Ga3Ge2 in #166
functional: MACE-MPA-0 (machine-learned potential)
remark: doubtful: it relaxed to a cell whose proportions differ from the given one's by over 8%
elastic constant C44: 26.21 GPa
Poisson's ratio (Hill average): 0.375
longitudinal speed of sound in a polycrystal: 3.069 km/s
transverse speed of sound in a polycrystal: 1.373 km/s
elastic Debye temperature: 170.1 K